Relaxed structures from a DFT study of a Ga vacancy near the interface of Al2O3 on In0.5Ga0.5As(110)

They can include metastable forms and reference structures, such as a clean host or a free molecule. Learned potentials proposed many of the starting structures, and made any amorphous part.

A periodic cell (Al60As54Ga29H4In24O90, net moment 1 μB), relaxed in HSE06:
261
Lattice="11.849 0 0 0 12.4576 0 0.4713 -0.3127 30.4117" pbc="T T T"
As 1.614 4.142 0.16
As 1.591 8.245 0.2
As 7.338 8.269 0.179
As 1.598 12.449 0.329
As 7.796 4.148 0.429
Ga 3.06 6.206 0.497
Ga 9.053 1.912 0.64
Ga 8.881 6.462 0.653
Ga 8.929 10.03 0.715
As 7.725 12.286 0.816
Ga 2.719 2.109 0.888
Ga 2.693 10.309 0.852
H 8.542 12.297 2.094
In 0.19 4.146 2.369
In 0.242 8.232 2.449
In 6.086 4.179 2.486
In 6.036 8.224 2.467
In 0.135 12.372 2.513
As 10.461 2.045 2.628
As 4.43 2.131 2.631
As 4.411 6.181 2.584
As 10.408 6.214 2.564
As 4.383 10.27 2.625
As 10.421 10.254 2.645
In 5.816 12.412 2.68
As 1.686 -0.046 4.646
Ga 8.965 2.034 4.637
As 1.653 4.135 4.587
As 7.622 4.122 4.61
Ga 8.995 6.205 4.636
As 1.701 8.234 4.628
As 7.586 8.258 4.598
As 7.564 -0.042 4.656
Ga 3.025 2.068 4.7
Ga 3.089 6.172 4.662
Ga 3.034 10.322 4.708
Ga 8.957 10.327 4.657
In 11.931 -0.04 6.725
As 10.332 2.032 6.707
In 6.008 4.117 6.688
In 11.917 4.122 6.68
As 4.414 6.182 6.738
As 10.323 6.195 6.724
In 6.013 8.256 6.708
In 11.925 8.261 6.681
As 4.416 10.337 6.748
As 10.332 10.344 6.711
In 5.993 -0.034 6.751
As 4.4 2.046 6.759
Ga 8.912 2.044 8.743
As 1.638 -0.029 8.836
As 7.589 -0.045 8.812
Ga 3.004 2.049 8.822
As 1.633 4.116 8.792
As 7.585 4.126 8.778
Ga 3.023 6.193 8.79
Ga 8.963 6.203 8.81
As 1.656 8.271 8.769
As 7.589 8.277 8.805
Ga 3.025 10.349 8.8
Ga 8.975 10.344 8.784
In 5.942 -0.009 10.849
As 10.281 2.04 10.823
In 5.967 4.088 10.838
As 4.418 6.196 10.835
As 10.329 10.355 10.846
As 4.35 2.041 10.902
In 11.943 4.115 10.931
As 10.346 6.188 10.877
In 6 8.285 10.908
In 11.939 8.279 10.873
As 4.373 10.362 10.866
In 11.946 -0.037 10.978
As 7.531 0.051 12.934
As 7.576 4.062 12.929
Ga 3.059 6.183 12.895
As 1.703 8.285 12.928
Ga 3.002 10.422 12.942
Ga 8.945 10.398 12.901
Ga 3.014 2.015 13.016
As 9.064 2.032 12.98
As 1.688 4.107 13.006
Ga 9.015 6.161 12.975
As 7.616 8.251 12.98
As 1.526 0.03 13.169
In 11.854 8.394 14.925
As 4.548 10.404 14.869
As 10.346 10.558 14.874
As 4.407 6.137 14.961
As 10.474 6.071 14.981
In 5.979 8.222 15.048
As 4.42 2.012 15.137
In 11.899 3.748 15.079
In 11.509 0.626 15.205
In 6.042 4.039 15.152
In 6.192 0.025 15.287
Ga 2.599 6.411 16.647
Ga 2.955 10.285 16.717
As 8.072 3.708 16.84
As 1.592 -0.087 16.931
Ga 8.929 10.235 16.868
Ga 2.81 2.026 17.049
Ga 8.998 5.971 16.963
As 1.344 8.434 17.099
As 7.587 8.044 17.151
As 1.495 4.24 17.305
As 7.809 -0.056 17.365
Ga 9.921 1.484 17.358
H 3.874 10.341 18.013
H 7.334 3.666 18.172
O 3.572 6.628 18.3
O 10.334 9.98 18.275
O 10.915 2.773 18.493
O 3.441 1.445 18.919
O 9.985 5.491 18.851
O 10.501 0.463 19.067
O 5.011 4.052 19.123
Al 11.371 4.413 19.092
Al 11.016 11.307 19.201
Al 2.142 0.136 19.282
Al 3.808 5.27 19.367
Al 3.875 7.84 19.539
Al 7.059 8.426 19.598
O 5.181 9.02 19.564
Al 9.752 9.088 19.709
O 8.061 9.856 19.689
O 0.812 11.156 19.74
O 8.784 7.641 19.849
Al 11.224 1.815 20.008
Al 4.052 2.681 20.003
O 6.289 11.565 20.058
O 2.813 4.078 20.24
Al 9.021 6.007 20.233
O 1.145 1.333 20.301
O 2.315 8.355 20.33
Al 4.882 10.601 20.327
O 3.227 11.268 20.256
O 5.965 2.294 20.424
Al 6.26 4.011 20.385
O 0.738 5.691 20.415
O 7.367 5.37 20.512
O 4.547 6.492 20.479
Al 1.916 10.094 20.534
O 11.299 8.524 20.661
Al 6.337 0.667 20.765
O 10.973 3.594 20.759
O 10.088 10.723 20.755
Al 8.117 11.179 20.768
Al 0.808 7.384 20.888
O 8.069 0.507 21.111
O 6.715 7.934 21.375
Al 1.685 4.604 21.491
Al 5.943 6.315 21.581
O 10.691 1.176 21.699
O 3.581 2.14 21.689
Al 1.896 1.773 21.817
O 5.462 4.501 21.904
O 9.839 5.921 21.866
Al 11.203 9.933 21.962
O 5.269 0.401 22.084
O 1.212 9.944 22.149
O 5.003 10.175 22.1
Al 9.032 1.393 22.236
Al 10.227 4.193 22.247
O 7.773 10.471 22.396
O 1.169 3.19 22.531
Al 6.475 9.236 22.537
O 8.765 3.125 22.613
O 2.639 5.429 22.719
O 0.588 7.069 22.703
O 1.439 0.493 22.981
Al 4.846 1.959 23.005
Al 10.649 7.141 22.992
Al 11.493 0.409 23.068
O 5.199 6.589 23.149
O 10.446 8.869 23.176
Al 4.779 11.591 23.236
Al 4.339 5.02 23.325
O 11.06 11.228 23.287
O 8.958 0.423 23.717
O 11.152 4.376 23.723
Al 1.982 9.656 23.715
O 2.904 8.173 23.826
O 6.467 1.953 23.899
Al 1.979 6.613 23.908
Al 7.97 11.374 23.949
O 4.299 3.411 24.047
Al 7.613 3.285 24.113
O 3.228 10.882 24.136
O 4.11 0.72 24.161
O 6.155 8.714 24.169
O 6.272 11.671 24.194
Al 0.486 2.986 24.301
O 11.2 1.549 24.373
Al 4.541 7.639 24.389
Al 2.37 0.564 24.5
O 10.146 6.703 24.616
Al 10.736 10.029 24.588
O 6.949 4.741 24.651
O 3.617 6.021 24.903
O 0.714 9.68 24.909
O 8.885 10.264 24.948
O 2.085 2.236 24.969
Al 9.521 1.271 25.229
Al 6.009 0.649 25.278
Al 11.254 5.331 25.26
O 8.837 2.907 25.351
O 0.925 6.392 25.385
Al 3.713 2.794 25.582
O 12.11 3.836 25.857
Al 6.57 8.496 25.887
O 2.075 -0.204 26.047
O 7.73 0.459 25.958
Al 3.342 11.023 25.971
O 7.543 7.002 26.063
Al 9.293 7.025 26.146
O 4.837 8.168 26.108
O 5.019 1.791 26.34
Al 6.867 5.302 26.279
O 4.947 11.471 26.307
O 10.79 10.312 26.362
Al 3.797 5.613 26.635
O 3.007 3.991 26.74
O 10.214 5.642 26.752
O 2.537 9.707 26.818
Al 0.669 9.945 26.763
Al 9.001 10.092 26.773
O 10.1 1.41 26.879
O 7.153 9.809 26.905
O 5.388 5.434 27.066
Al 1.196 6.817 27.132
Al 8.996 3.04 27.152
Al 1.337 3.667 27.254
O 9.467 8.364 27.272
O 2.914 6.964 27.425
O 7.741 4.295 27.475
Al 3.757 8.562 27.497
O 12.164 8.273 27.576
Al 7.935 0.333 27.72
Al 5.778 10.724 27.679
Al 1.773 0.314 27.825
O 0.958 1.971 27.82
O 0.755 5.273 27.942
O 0.511 11.453 27.956
O 9.089 11.459 27.966
Al 4.969 1.194 28.084
Al 11.098 1.851 28.241
O 6.3 -0.135 28.294
O 3.404 0.534 28.265
O 8.054 1.981 28.27
O 10.415 3.502 28.309
Al 10.869 5.205 28.341
O 4.761 9.569 28.46
Al 10.678 8.248 28.612
Al 6.957 3.309 28.841
Al 10.733 11.476 28.777
O 5.441 2.558 29.014
O 10.509 6.6 29.34
O 10.697 0.702 29.495
O 10.581 9.807 29.482
H 4.603 5.901 29.755

A periodic cell (Al60As54Ga29H4In24O90, charge -1), relaxed in HSE06:
261
Lattice="11.849 0 0 0 12.4576 0 0.4713 -0.3127 30.4117" pbc="T T T"
As 1.613 4.093 0.14
As 1.566 8.198 0.191
As 7.329 8.23 0.168
As 1.584 12.407 0.31
As 7.781 4.118 0.435
Ga 3.049 6.168 0.482
Ga 9.029 1.88 0.657
Ga 8.871 6.428 0.66
Ga 8.911 9.992 0.733
Ga 2.684 10.263 0.812
As 7.705 12.251 0.833
Ga 2.718 2.058 0.87
H 8.524 12.264 2.111
In 0.177 4.101 2.355
In 0.223 8.194 2.449
In 6.061 4.141 2.492
In 6.021 8.182 2.453
In 0.107 12.335 2.492
As 10.438 2.01 2.635
As 4.412 2.088 2.623
As 4.386 6.144 2.573
As 10.396 6.17 2.559
As 4.368 10.229 2.578
As 10.399 10.215 2.66
In 5.8 12.371 2.708
As 1.631 4.093 4.574
As 7.583 4.082 4.618
Ga 8.97 6.151 4.627
As 1.675 8.2 4.623
As 7.571 8.214 4.579
As 1.661 12.373 4.613
Ga 3.004 2.026 4.696
Ga 8.936 2.001 4.655
Ga 3.062 6.133 4.656
Ga 3.013 10.287 4.653
Ga 8.932 10.292 4.682
As 7.536 12.379 4.693
In 11.897 -0.056 6.692
As 10.283 1.996 6.717
In 5.996 4.078 6.737
In 11.891 4.063 6.674
As 4.382 6.139 6.728
As 10.295 6.14 6.698
In 5.981 8.209 6.679
In 11.863 8.224 6.66
As 4.406 10.304 6.668
As 10.289 10.323 6.741
In 5.986 -0.06 6.826
As 4.382 2.008 6.752
Ga 2.936 10.292 8.647
As 1.573 8.227 8.749
As 1.616 -0.07 8.782
Ga 2.989 2.021 8.82
As 1.602 4.071 8.783
As 7.566 4.067 8.816
Ga 2.964 6.147 8.77
Ga 8.929 6.131 8.788
As 7.568 8.222 8.759
Ga 8.895 10.324 8.82
As 7.575 -0.028 8.908
Ga 9.032 2.04 8.891
As 4.337 10.289 10.635
In 11.797 0.077 10.831
As 4.359 6.125 10.801
As 10.333 6.118 10.822
In 5.93 8.206 10.811
In 11.791 8.283 10.832
In 5.832 -0.047 10.888
As 4.38 2.101 10.9
In 11.834 3.944 10.873
As 10.204 10.386 10.905
In 6.087 4.135 11.016
As 10.108 2.016 11.072
Ga 2.97 10.345 12.652
Ga 2.953 6.193 12.822
As 1.608 8.293 12.845
As 1.623 -0.018 12.895
Ga 8.921 5.995 12.863
As 7.546 8.033 12.878
Ga 8.724 10.159 12.925
Ga 3.042 2.04 12.994
As 7.73 3.864 13.018
As 1.617 4.093 12.979
As 6.729 11.737 13.335
As 4.767 10.525 14.348
In 11.733 0.113 14.869
In 6.052 4.328 14.947
As 4.269 6.239 14.894
As 10.434 6.292 14.893
In 5.903 8.244 14.897
As 10.203 10.43 14.857
In 11.938 8.49 14.981
As 4.46 2.21 15.148
In 11.873 4.066 15.093
As 10.138 2.141 15.192
In 6.599 0.719 15.524
Ga 3.407 10.697 16.501
Ga 8.702 6.33 16.569
Ga 2.625 6.525 16.684
As 1.708 0.008 16.826
As 1.78 8.819 16.941
Ga 8.88 10.421 16.916
Ga 2.822 2.166 17.028
As 7.428 8.372 17.067
As 1.451 4.348 17.302
As 7.383 4.45 17.271
Ga 10.015 1.62 17.538
As 7.942 0.187 17.664
H 6.35 5.462 17.747
H 4.48 10.82 17.664
O 10.305 9.939 18.265
O 3.487 6.585 18.383
O 10.878 2.836 18.825
O 3.433 1.452 18.872
O 10.786 0.436 18.957
Al 2.2 0.103 19.228
O 4.83 4.065 19.178
O 10.059 5.41 19.163
Al 11.052 11.23 19.18
Al 11.502 4.51 19.26
Al 3.589 5.238 19.509
Al 3.831 7.81 19.583
Al 7.017 8.417 19.59
O 5.123 9.008 19.555
Al 9.717 9.031 19.691
O 8.058 9.824 19.732
O 0.86 11.124 19.663
O 8.702 7.595 19.781
Al 3.996 2.657 20.016
Al 11.408 1.704 20.063
O 6.316 11.542 20.092
O 3.26 11.241 20.185
O 5.987 2.291 20.321
O 2.651 3.948 20.319
Al 6.191 4.018 20.311
O 0.881 5.792 20.323
Al 8.959 5.99 20.307
Al 4.904 10.59 20.333
O 1.266 1.235 20.375
O 2.295 8.37 20.356
Al 1.931 10.097 20.521
O 7.284 5.381 20.605
O 4.436 6.469 20.566
Al 6.396 0.689 20.712
O 11.263 8.521 20.655
O 10.103 10.746 20.733
Al 8.121 11.169 20.781
Al 0.806 7.411 20.921
O 11.498 3.774 21.027
O 8.131 0.504 21.093
O 6.647 7.922 21.37
Al 1.434 4.475 21.531
Al 5.892 6.27 21.601
O 10.766 1.174 21.695
O 3.658 2.057 21.692
Al 1.995 1.69 21.907
O 5.36 4.419 21.877
O 9.798 5.924 21.962
Al 11.182 9.925 21.958
O 5.419 0.428 22.113
O 1.2 9.951 22.131
O 5.011 10.201 22.113
Al 9.095 1.378 22.224
Al 10.33 4.233 22.306
O 7.78 10.452 22.41
Al 6.465 9.223 22.542
O 8.888 3.119 22.587
O 1.294 3.034 22.732
O 2.505 5.353 22.721
O 0.552 7.072 22.717
O 1.498 0.389 23.033
Al 4.915 1.98 23.006
Al 11.558 0.384 23.093
Al 10.629 7.137 23.05
O 5.17 6.496 23.182
O 10.427 8.867 23.18
Al 4.219 4.958 23.27
O 11.049 11.218 23.282
Al 4.841 11.625 23.252
O 8.983 0.421 23.707
Al 1.99 9.649 23.696
O 11.235 4.364 23.787
O 2.893 8.147 23.803
O 6.54 2.002 23.916
Al 1.946 6.58 23.915
Al 8.006 11.362 23.95
O 4.16 0.707 24.137
Al 7.736 3.301 24.093
O 4.303 3.387 24.08
O 3.239 10.874 24.144
O 6.139 8.67 24.161
O 6.319 11.684 24.242
O 11.239 1.494 24.41
Al 0.557 2.912 24.401
Al 4.517 7.579 24.393
Al 2.438 0.469 24.552
O 7.131 4.778 24.607
Al 10.75 10.014 24.594
O 10.18 6.697 24.679
O 3.546 5.99 24.893
O 0.729 9.672 24.9
O 8.903 10.259 24.961
O 2.129 2.121 25.093
Al 6.13 0.72 25.246
Al 9.563 1.234 25.248
Al 11.291 5.296 25.32
O 8.915 2.884 25.354
O 0.928 6.378 25.426
Al 3.74 2.745 25.62
O 12.151 3.791 25.93
Al 6.568 8.455 25.881
O 7.805 0.466 25.964
Al 3.347 10.913 25.989
O 7.562 6.983 26.088
O 4.84 8.1 26.111
O 2.1 12.155 26.093
Al 6.918 5.268 26.24
Al 9.31 6.988 26.195
O 5.076 1.737 26.337
O 4.937 11.323 26.337
O 10.803 10.254 26.367
Al 3.796 5.563 26.611
O 3.03 3.942 26.778
O 10.222 5.591 26.793
O 2.538 9.606 26.836
Al 0.68 9.898 26.774
Al 9.016 10.043 26.786
O 10.136 1.377 26.902
O 7.173 9.753 26.908
O 5.403 5.345 26.952
Al 9.037 3.007 27.165
Al 1.219 6.784 27.172
Al 1.373 3.618 27.34
O 9.481 8.328 27.315
O 7.76 4.252 27.461
O 2.941 6.897 27.455
Al 3.782 8.492 27.523
O 12.171 8.235 27.601
Al 7.971 0.295 27.731
Al 5.794 10.65 27.698
Al 1.8 0.252 27.864
O 0.98 1.909 27.87
O 0.771 5.245 27.984
O 0.518 11.394 27.972
O 9.111 11.413 27.972
Al 5.008 1.136 28.082
O 6.332 -0.191 28.277
O 3.437 0.508 28.276
Al 11.121 1.804 28.278
O 8.082 1.945 28.277
O 10.439 3.459 28.348
Al 10.889 5.164 28.38
O 4.794 9.482 28.496
Al 10.695 8.211 28.648
Al 6.978 3.272 28.832
Al 10.748 11.43 28.803
O 5.468 2.512 29
O 10.519 6.561 29.369
O 10.697 0.651 29.519
O 10.589 9.769 29.515
H 4.588 5.865 29.734

A periodic cell (Al60As54Ga29H4In24O90, charge -2, net moment 1 μB), relaxed in HSE06:
261
Lattice="11.849 0 0 0 12.4576 0 0.4713 -0.3127 30.4117" pbc="T T T"
As 1.628 4.117 0.145
As 1.594 8.225 0.199
As 7.351 8.263 0.17
As 1.607 12.421 0.31
As 7.8 4.147 0.418
Ga 3.07 6.189 0.487
Ga 9.055 1.91 0.639
Ga 8.891 6.457 0.655
Ga 8.935 10.029 0.717
Ga 2.71 10.286 0.841
As 7.722 12.283 0.807
Ga 2.727 2.078 0.873
H 8.536 12.296 2.088
In 0.197 4.131 2.361
In 6.085 4.168 2.484
In 0.245 8.221 2.454
In 6.045 8.211 2.461
In 0.138 12.36 2.497
As 10.462 2.034 2.62
As 4.43 2.116 2.619
As 4.411 6.17 2.575
As 10.413 6.2 2.559
As 10.421 10.244 2.644
As 4.388 10.254 2.614
In 5.82 12.399 2.695
Ga 8.965 2.023 4.647
As 1.649 4.124 4.579
As 7.613 4.108 4.605
Ga 8.994 6.186 4.636
As 1.696 8.224 4.63
As 7.587 8.243 4.59
As 1.683 12.4 4.622
Ga 3.024 2.057 4.7
Ga 3.087 6.16 4.663
Ga 3.033 10.312 4.702
Ga 8.955 10.317 4.667
As 7.559 12.405 4.667
In 11.918 -0.04 6.704
As 10.312 2.02 6.708
In 6.012 4.098 6.713
In 11.913 4.092 6.689
As 4.408 6.165 6.732
As 10.317 6.173 6.713
In 5.996 8.246 6.701
In 11.901 8.255 6.685
As 4.412 10.337 6.731
As 10.312 10.339 6.718
In 6.004 -0.037 6.798
As 4.394 2.033 6.753
As 1.615 -0.037 8.806
Ga 2.998 2.032 8.834
As 1.623 4.102 8.796
As 7.592 4.081 8.783
Ga 2.989 6.174 8.783
Ga 8.924 6.18 8.796
As 1.636 8.268 8.762
As 7.568 8.264 8.786
Ga 2.997 10.351 8.78
Ga 8.925 10.363 8.801
As 7.572 -0.019 8.859
Ga 9.033 2.024 8.872
As 4.354 6.158 10.836
As 10.338 6.169 10.82
In 11.867 8.298 10.841
As 4.381 10.361 10.807
In 11.782 0.089 10.855
As 4.365 1.998 10.904
In 11.824 3.973 10.871
In 5.962 4.071 10.852
In 5.93 8.249 10.859
As 10.272 10.37 10.854
In 6.029 -0.052 11.034
As 10.091 2.059 11.065
Ga 8.922 6.214 12.848
Ga 8.737 10.447 12.844
As 1.586 -0.022 12.922
Ga 2.948 6.158 12.884
As 1.646 8.281 12.883
As 7.509 8.257 12.939
Ga 3.009 10.376 12.861
As 7.724 0.207 12.967
Ga 3.003 2.037 13.008
As 1.583 4.083 12.986
As 7.464 4.244 12.973
As 10.193 10.328 14.816
As 4.476 10.457 14.844
In 11.653 0.046 14.87
As 10.357 6.186 14.872
In 11.852 8.352 14.925
As 4.232 6.165 14.984
In 5.822 8.247 14.973
In 6.269 0.013 15.145
As 4.415 2.012 15.109
As 10.089 2.098 15.138
In 11.847 3.997 15.115
In 5.925 4.137 15.116
Ga 8.655 6.137 16.59
Ga 2.938 10.278 16.706
Ga 2.548 6.442 16.792
As 1.567 -0.091 16.86
Ga 8.848 10.232 16.865
Ga 2.768 2.033 16.969
As 7.655 4.002 17.116
As 7.405 8.164 17.111
As 1.289 8.474 17.13
As 7.695 -0.097 17.439
Ga 9.678 1.402 17.423
As 1.363 4.218 17.383
H 3.854 10.369 18.018
H 6.67 4.689 18.066
O 10.294 9.768 18.218
O 3.507 6.62 18.413
O 10.659 0.211 18.784
O 3.427 1.432 18.814
O 10.589 2.623 18.978
Al 11.119 11.055 19.033
Al 11.236 4.24 19.142
O 9.919 5.324 19.11
Al 2.227 0.093 19.187
O 4.625 4.195 19.262
Al 3.908 7.829 19.599
Al 7.037 8.403 19.62
O 5.208 9.024 19.587
O 0.89 11.076 19.644
Al 3.26 5.334 19.668
Al 9.735 8.997 19.721
O 8.066 9.812 19.73
O 8.717 7.584 19.832
Al 11.324 1.365 19.911
Al 3.927 2.672 19.958
O 6.324 11.592 20.074
O 5.955 2.347 20.18
O 1.208 1.171 20.294
Al 6.045 4.087 20.294
Al 8.906 5.97 20.318
Al 4.925 10.623 20.316
O 3.299 11.365 20.273
O 2.512 3.77 20.359
O 1.587 5.992 20.392
O 2.437 8.527 20.371
Al 6.412 0.766 20.638
O 7.21 5.402 20.577
O 4.406 6.504 20.649
Al 2.009 10.197 20.583
O 11.328 8.472 20.677
O 10.153 10.688 20.668
Al 8.112 11.206 20.71
Al 0.995 7.515 20.939
O 8.162 0.558 20.996
O 11.542 4.173 20.975
O 6.67 7.931 21.413
Al 1.434 4.531 21.545
O 10.775 1.164 21.627
Al 5.878 6.301 21.628
O 3.662 2.022 21.659
Al 1.961 1.764 21.789
O 5.351 4.394 21.933
Al 11.213 9.933 21.928
O 9.74 5.98 21.969
O 5.526 0.521 22.1
O 1.221 9.959 22.147
O 5.045 10.262 22.104
Al 9.108 1.423 22.158
Al 10.351 4.319 22.286
O 7.797 10.507 22.372
O 8.931 3.164 22.546
Al 6.487 9.268 22.537
O 1.19 3.032 22.672
O 0.586 7.053 22.699
O 2.511 5.283 22.831
O 1.514 0.436 22.959
Al 11.583 0.416 23.044
Al 4.93 2.05 22.967
Al 10.654 7.174 23.009
O 5.201 6.495 23.231
O 10.458 8.9 23.17
O 11.065 11.251 23.244
Al 4.891 11.704 23.209
Al 4.236 4.97 23.317
O 8.982 0.478 23.654
Al 2.019 9.67 23.703
O 11.23 4.408 23.78
O 2.91 8.16 23.804
O 6.568 2.076 23.903
Al 1.968 6.582 23.935
Al 8.029 11.411 23.906
O 4.186 0.746 24.091
O 4.324 3.402 24.105
Al 7.778 3.357 24.058
O 3.249 10.915 24.116
O 6.148 8.716 24.157
O 6.347 11.739 24.236
O 11.243 1.515 24.368
Al 0.554 2.939 24.368
Al 4.534 7.603 24.407
Al 2.458 0.499 24.475
O 7.18 4.83 24.595
Al 10.772 10.058 24.568
O 10.212 6.745 24.656
O 3.568 6.028 24.932
O 0.748 9.705 24.893
O 8.925 10.318 24.934
O 2.135 2.149 25.048
Al 6.181 0.801 25.201
Al 9.579 1.271 25.209
O 8.948 2.928 25.324
Al 11.306 5.337 25.304
O 0.944 6.412 25.436
Al 3.739 2.751 25.617
O 7.839 0.524 25.94
O 12.165 3.822 25.905
Al 6.586 8.495 25.87
O 2.12 -0.253 26.044
Al 3.356 10.949 25.955
O 7.581 7.023 26.078
O 4.864 8.129 26.118
Al 6.944 5.304 26.229
Al 9.331 7.028 26.164
O 5.091 1.748 26.316
O 10.822 10.289 26.347
O 4.944 11.308 26.331
Al 3.822 5.584 26.636
O 3.047 3.958 26.78
O 10.236 5.63 26.774
O 2.554 9.641 26.82
Al 0.696 9.925 26.758
Al 9.037 10.083 26.759
O 10.164 1.415 26.867
O 7.2 9.787 26.897
O 5.434 5.363 26.959
Al 9.062 3.036 27.135
Al 1.242 6.816 27.176
Al 1.38 3.651 27.314
O 9.502 8.365 27.29
O 7.787 4.279 27.442
O 2.964 6.929 27.471
Al 3.801 8.532 27.519
O 12.192 8.269 27.597
Al 7.988 0.328 27.705
Al 5.81 10.669 27.689
Al 1.817 0.292 27.803
O 0.997 1.944 27.845
O 0.542 11.434 27.944
O 9.133 11.452 27.947
O 0.786 5.272 27.975
Al 5.025 1.154 28.058
O 6.352 -0.165 28.251
O 3.445 0.543 28.251
Al 11.137 1.836 28.251
O 8.113 1.974 28.257
O 10.459 3.491 28.325
Al 10.899 5.198 28.361
O 4.821 9.502 28.506
Al 10.707 8.245 28.629
Al 7.003 3.297 28.808
Al 10.77 11.465 28.777
O 5.495 2.531 28.971
O 10.534 6.596 29.352
O 10.72 0.684 29.493
O 10.607 9.806 29.491
H 4.607 5.88 29.737
